Compound	Case	Functional	Remark	Result
otherwise clean Si(001)-(2×1) with rebonded SB step edges	reaction Cl* + H* → HCl(g) (recombinative desorption) at the two atoms of the upper terrace's last dimer (Ge-Cl and Ge-H), A = 4.73 nm² per surface cell	transition-state theory on rev-vdW-DF2//r²SCAN+rVV10	r2SCAN+rVV10 missed its lab check on barriers; a structure isn't fully relaxed; the products lie above the transition state; the saddle may be that of another motion; the steps were kept buckled, though a level form with spins is lower in some methods	log10 of the rate constant in s⁻¹ at 400 °C 3.0; log10 of the rate constant in s⁻¹ at 600 °C 5.7; log10 of the rate constant in s⁻¹ at 800 °C 7.4; log10 of the rate constant in s⁻¹ at 1000 °C 8.5
α-cristobalite SiO2(101) with 4.9 single silanols per nm²	reaction O-WCl4* + BH3 → O-WHCl3* + BH2Cl (ligand swap with a co-reactant; following O-H* + WCl5 → O-WCl4* + HCl; the grafted W is bonded to one O and one OH of the surface), 1.63 nm² cell	transition-state theory on r²SCAN+rVV10	not checked against measurements; a lower path may exist; the products lie above the transition state	log10[k(100 °C)/s⁻¹], starting from the adsorbed state 3.7; log10[k(200 °C)/s⁻¹], starting from the adsorbed state 6.0; log10[k(300 °C)/s⁻¹], starting from the adsorbed state 7.5; log10[k(400 °C)/s⁻¹], starting from the adsorbed state 8.5
H/Si(100)-(2×1) with H-Si-Si-H dimers	etch step (*Si)2(*SiH)SiH + HCl(g) → (*Si)2SiHCl + *SiH2 (HCl breaking the Si-Si dimer bond; biaxially strained by +2%), simulation cell of 1.23 nm²	transition-state theory on HSE06-D3(BJ)//r²SCAN+rVV10 with a CCSD(T) cluster correction	r2SCAN+rVV10 missed its lab check on barriers	log base 10 of the per-second reaction rate constant of the adsorbed species at 25 °C -15.3; log base 10 of the per-second reaction rate constant of the adsorbed species at 250 °C -3.6
hydroxylated monoclinic HfO2(-111) with 2.3 terminal OH, 2.3 bridging OH and 2.3 H2O per nm²	reaction O-H* + SiH2(NEt2)2 → O-SiH2(NEt2)* + HNEt2 (first ligand exchange), A = 1.31 nm² per surface cell	transition-state theory on rev-vdW-DF2//r²SCAN+rVV10	r2SCAN+rVV10 missed its lab check on barriers; a lower path may exist; other bonds change too	log10[k(100 °C)/s⁻¹], starting from the adsorbed state -1.8; log10[k(200 °C)/s⁻¹], starting from the adsorbed state 1.2; log10[k(300 °C)/s⁻¹], starting from the adsorbed state 3.2; log10[k(400 °C)/s⁻¹], starting from the adsorbed state 4.6
bare wurtzite ZnO(10-10)	reaction AlCl3 → AlCl2* + Cl* (dissociative adsorption), 1.34 nm² cell	transition-state theory on r²SCAN+rVV10	this method missed its lab check on barriers	base-10 log of the elementary-step rate constant, in s⁻¹, from the adsorbed initial state at 100 °C 9.4; base-10 log of the elementary-step rate constant, in s⁻¹, from the adsorbed initial state at 200 °C 10.2; base-10 log of the elementary-step rate constant, in s⁻¹, from the adsorbed initial state at 300 °C 10.7; base-10 log of the elementary-step rate constant, in s⁻¹, from the adsorbed initial state at 400 °C 11.0
β-phase Si3N4 (0001) surface functionalized with NH2 at 6.0 groups/nm² and NH at 6.0 groups/nm²	etch step (*N)2(*NH)Si(SH) + HF(g) → (*N)2(*NH)SiF + H2S(g) (HF replacing SH), simulation cell of 1.50 nm²	transition-state theory on HSE06-D3(BJ)//r²SCAN+rVV10 with a ωB97M-V cluster correction	r2SCAN+rVV10 missed its lab check on barriers	log base 10 of the per-second reaction rate constant of the adsorbed species at 25 °C -24.0; log base 10 of the per-second reaction rate constant of the adsorbed species at 250 °C -8.3; log base 10 of the per-second reaction rate constant of the adsorbed species at 600 °C 0.1
otherwise adsorbate-free Ge(001)-(2×1)	reaction CH3* → CH2* + H* (decomposition of an adsorbed fragment; the group's H moves to a surface Ge atom that is three or more bonds from its site) at the two atoms of one dimer (Ge-CH3 and Ge-H), A = 2.56 nm² per surface cell	transition-state theory on HSE06-D3(BJ)//r²SCAN+rVV10	r2SCAN+rVV10 missed its lab check on barriers; a lower path may exist; may be too high, as neighbouring dimers tilt alike at a saddle	log10 of the rate constant in s⁻¹ at 300 °C -13.5; log10 of the rate constant in s⁻¹ at 400 °C -9.5; log10 of the rate constant in s⁻¹ at 500 °C -6.6
otherwise unpassivated InAs(110) surface	reaction C2H5* → H* + C2H4(g) (β-hydride elimination; the group's β H atom goes to a surface As atom that is three or more bonds from its site) at two bonded surface atoms (In-C2H5 and bare As), A = 1.57 nm² per surface cell	transition-state theory on HSE06-D3(BJ)//r²SCAN+rVV10	not checked against measurements	log10 k (s⁻¹) for barrier crossing from the initial state of the path, 400 °C 3.0; log10 k (s⁻¹) for barrier crossing from the initial state of the path, 550 °C 4.8; log10 k (s⁻¹) for barrier crossing from the initial state of the path, 700 °C 6.0
hydroxylated α-Al2O3 substrate, (0001) face, bridging OH site density 15.3 nm⁻²	reaction O-H* + VO(OiPr)3 → O-VO(OiPr)2* + iPrOH (first ligand exchange), A = 1.37 nm² per surface cell	transition-state theory on HSE06-D3(BJ)//r²SCAN+rVV10	r2SCAN+rVV10 missed its lab check on barriers	log10[k(100 °C)/s⁻¹], starting from the adsorbed state -2.0; log10[k(200 °C)/s⁻¹], starting from the adsorbed state 1.0; log10[k(300 °C)/s⁻¹], starting from the adsorbed state 2.9; log10[k(400 °C)/s⁻¹], starting from the adsorbed state 4.3
amorphous InGaZnO4 with 6.9 OH per nm²	reaction O-H* + AlMe2(OiPr) → O-AlMe(OiPr)* + CH4 (first ligand exchange), 1.16 nm² cell	transition-state theory on RPBE//r²SCAN+rVV10	r2SCAN+rVV10 missed its lab check on barriers; one patch of a glass that a learned potential made	base-10 log of the elementary-step rate constant, in s⁻¹, from the adsorbed initial state at 100 °C 4.3; base-10 log of the elementary-step rate constant, in s⁻¹, from the adsorbed initial state at 200 °C 6.2; base-10 log of the elementary-step rate constant, in s⁻¹, from the adsorbed initial state at 300 °C 7.4; base-10 log of the elementary-step rate constant, in s⁻¹, from the adsorbed initial state at 400 °C 8.3
bare Pt(111) surface	reaction N2H4 → NHNH2* + H* (dissociative adsorption), A = 1.07 nm² per surface cell	transition-state theory on r²SCAN+rVV10	this method missed its lab check on barriers; its electronic state is in doubt	log10[k(100 °C)/s⁻¹], starting from the adsorbed state 2.8; log10[k(200 °C)/s⁻¹], starting from the adsorbed state 4.7; log10[k(300 °C)/s⁻¹], starting from the adsorbed state 5.9; log10[k(400 °C)/s⁻¹], starting from the adsorbed state 6.8
diamond(110) that is otherwise H-covered	reaction NH2* → NH* + H* (decomposition of an adsorbed fragment; the group's H moves to a surface C atom that is bonded to its site) at two bonded surface atoms (C-NH2 and bare C), in-plane supercell area of 1.07 nm²	transition-state theory on HSE06-D3(BJ)//r²SCAN+rVV10	r2SCAN+rVV10 missed its lab check on barriers	log₁₀(k/s⁻¹) for barrier crossing at 700 °C 4.5; log₁₀(k/s⁻¹) for barrier crossing at 900 °C 6.0; log₁₀(k/s⁻¹) for barrier crossing at 1100 °C 7.0
bare Ta(110)	reaction Et* → CH2=CH2* + H* (ligand's decomposition on a metal; following C2H6 → Et* + H), 1.23 nm² cell	transition-state theory on rev-vdW-DF2//r²SCAN+rVV10	-	log10 of the rate constant in s⁻¹ at 100 °C 10.6; log10 of the rate constant in s⁻¹ at 200 °C 11.1; log10 of the rate constant in s⁻¹ at 300 °C 11.5; log10 of the rate constant in s⁻¹ at 400 °C 11.8
α-AlF3(01-12) with one added AlF3 unit	ligand transfer F* + TiCl4 → Cl* + TiFCl3, which hands Cl to the added Al atom (originally bonded to 5 F; already with 1 Cl in place of as many F), 1.92 nm² cell	transition-state theory on r²SCAN+rVV10	this method missed its lab check on barriers; a higher saddle may lie on the way; a lower path may exist; the barrier may be largely the molecule's release from another site; the products lie above the transition state	log10 of the kinetic constant in s⁻¹ for the adsorbed molecule passing over the barrier at 150 °C -7.1; log10 of the kinetic constant in s⁻¹ for the adsorbed molecule passing over the barrier at 250 °C -2.8; log10 of the kinetic constant in s⁻¹ for the adsorbed molecule passing over the barrier at 350 °C 0.1
Ge(001)-(2×1):H surface, apart from the reacting sites	reaction I* + H* → HI(g) (recombinative desorption) at the two atoms of one dimer (Ge-I and Sn-H), A = 2.56 nm² per surface cell	transition-state theory on r²SCAN+rVV10	this method missed its lab check on barriers; the products lie above the transition state	log10 of the rate constant in s⁻¹ at 300 °C -0.6; log10 of the rate constant in s⁻¹ at 400 °C 1.5; log10 of the rate constant in s⁻¹ at 500 °C 3.1
β-ZrF4(100) slab	ligand transfer F* + CH3COOH → CH3COO* + HF, which hands CH3COO to a top Zr atom (originally bonded to 6 F), surface area of 1.54 nm² per cell	transition-state theory on ωB97M-V//r²SCAN+rVV10	r2SCAN+rVV10 missed its lab check on barriers; a lower path may exist; the products lie above the transition state	log10 of the kinetic constant in s⁻¹ for the adsorbed molecule passing over the barrier at 150 °C 0.0; log10 of the kinetic constant in s⁻¹ for the adsorbed molecule passing over the barrier at 250 °C 2.4; log10 of the kinetic constant in s⁻¹ for the adsorbed molecule passing over the barrier at 350 °C 4.1